Computed values

We ran rev-vdW-DF2//r2SCAN+rVV10 on the reaction Y(acac)2* + F* + Sn(acac)2(g) → Y(acac)3* + SnF(acac)(g) at the added Y atom (originally bonded to 6 F) on YF3(010) with an extra YF3 formula unit (surface area of 1.66 nm² per cell) (remark: not checked against measurements) and found that its reaction energy of the ligand's uptake is -0.06 eV.
When the reaction Cu* + CH3CN(g) → Cu(CH3CN)* at a top Cu atom (originally bonded to 3 Cl) on (110) CuCl surface (surface area of 1.60 nm² per cell) is calculated with ωB97M-V//r2SCAN+rVV10 (remark: not checked against measurements; the whole slab distorted, so it may not be the real surface), the reaction energy of the ligand's uptake is -0.76 eV.
We ran ωB97M-V//r2SCAN+rVV10 on the reaction Al* + CO(g) → Al(CO)* at a top Al atom (originally bonded to 5 F) on amorphous AlF3 model (surface area of 1.39 nm² per cell) (remark: not checked against measurements; a state may be metastable; one site of one small amorphous model) and found that its reaction energy of the ligand's uptake is -0.02 eV.
When the reaction Ga(OiPr)2* + F* + iPrOH(g) → Ga(OiPr)3* + HF(g) at a top Ga atom (originally bonded to 5 F) on fivefold site of GaF3(01-12) (surface area of 2.01 nm² per cell) is calculated with rev-vdW-DF2//r2SCAN+rVV10 (remark: not checked against measurements; a state is an ion pair, not a neutral adsorbed molecule; a state may be metastable), the reaction energy of the ligand's uptake is 0.20 eV.
We ran r2SCAN+rVV10 on the reaction Ag* + DME(g) → Ag(DME)* (DME = 1,2-dimethoxyethane) at a top Ag atom (originally bonded to 4 Cl) on (100) AgCl surface (surface area of 1.81 nm² per cell) (remark: not checked against measurements; the whole slab distorted, so it may not be the real surface) and found that its reaction energy of the ligand's uptake is -0.84 eV.
We ran RPBE//r2SCAN+rVV10 on the reaction Cu(SCH3)* + Cl* + CH3SH(g) → Cu(SCH3)2* + HCl(g) at a top Cu atom (originally bonded to 4 Cl) on (001) CuCl2 surface (surface area of 1.67 nm² per cell) (remark: not checked against measurements; a lower magnetic state may exist; its electronic state is in doubt) and found that its reaction energy of the ligand's uptake is 0.00 eV.
When the reaction Zn(OCH3)* + F* + Si(CH3)3(OCH3)(g) → Zn(OCH3)2* + SiF(CH3)3(g) at the added Zn atom (originally bonded to 5 F) on ZnF2(110) with an extra ZnF2 formula unit (surface area of 1.65 nm² per cell) is calculated with ωB97M-V//r2SCAN+rVV10 (remark: not checked against measurements), the reaction energy of the ligand's uptake is -0.35 eV.
When the reaction Mn* + en(g) → Mn(en)* (en = ethylenediamine) at a top Mn atom (originally bonded to 5 Cl) on MnCl2(10-14) (1.58 nm² cell) is calculated with HSE06-D3(BJ)//r2SCAN+rVV10 (remark: not checked against measurements), the reaction energy of the ligand's uptake is -1.73 eV.
We ran ωB97M-V//r2SCAN+rVV10 on the reaction Ti* + CF3COOH(g) → Ti(CF3COO)* + H* (on O) at a top Ti atom (originally bonded to 5 O) on bare anatase TiO2 (101) slab (surface area of 1.55 nm² per cell) (remark: not checked against measurements) and found that its reaction energy of the ligand's uptake is -1.50 eV.
We ran HSE06-D3(BJ)//r2SCAN+rVV10 on the reaction Hf(Me2amd)2* + F* + H(Me2amd)(g) → Hf(Me2amd)3* + HF(g) (Me2amd = N,N'-dimethylacetamidinate) at a top Hf atom (originally bonded to 6 F) on (-111) HfF4 surface (surface area of 1.78 nm² per cell) (remark: not checked against measurements; a state may be metastable) and found that its reaction energy of the ligand's uptake is 1.25 eV.
We ran HSE06-D3(BJ)//r2SCAN+rVV10 on the reaction In* + F* + Hdmae(g) → In(dmae)* + HF(g) (dmae = 2-dimethylaminoethoxide) at a top In atom (originally bonded to 3 O and 3 F) on fluorinated bixbyite In2O3(111) with 3.4 F/nm² (surface area of 1.78 nm² per cell) (remark: not checked against measurements) and found that its reaction energy of the ligand's uptake is -0.74 eV.
When the reaction Al(SCH3)* + F* + CH3SH(g) → Al(SCH3)2* + HF(g) at a top Al atom (originally bonded to 3 F and 3 O) on fluorinated α-phase Al2O3(0001) with 10.2 F per square nanometre (on a reconstructed surface, cell area 1.37 nm²) is calculated with RPBE//r2SCAN+rVV10 (remark: not checked against measurements; the surface has many rebuilt forms, and lower ones may exist), the reaction energy of the ligand's uptake is 0.84 eV.
When the reaction La(SCH3)* + F* + CH3SH(g) → La(SCH3)2* + HF(g) at a top La atom (originally bonded to 9 F) on (0001) LaF3 surface (surface area of 1.33 nm² per cell) is calculated with RPBE//r2SCAN+rVV10 (remark: not checked against measurements), the reaction energy of the ligand's uptake is 1.06 eV.
We ran r2SCAN+rVV10 on the reaction Sn(CF3COO)3* + F* + CF3COOH(g) → Sn(CF3COO)4* + HF(g) at a top Sn atom (originally bonded to 6 F) on (001) SnF4 surface (surface area of 1.65 nm² per cell) (remark: not checked against measurements; a state may be metastable) and found that its reaction energy of the ligand's uptake is 0.13 eV.
We ran ωB97M-V//r2SCAN+rVV10 on the reaction Sc* + PMe3(g) → Sc(PMe3)* at a top Sc atom (originally bonded to 6 F) on six-coordinated surface site of ScF3(100) (surface area of 1.62 nm² per cell) (remark: not checked against measurements; a state may be metastable) and found that its reaction energy of the ligand's uptake is -1.19 eV.
We ran ωB97M-V//r2SCAN+rVV10 on the reaction BaI* + F* + SiI4(g) → BaI2* + SiFI3(g) at a top Ba atom (originally bonded to 7 F) on (111) BaF2 surface (surface area of 1.48 nm² per cell) (remark: not checked against measurements; a state may be metastable) and found that its reaction energy of the ligand's uptake is -0.81 eV.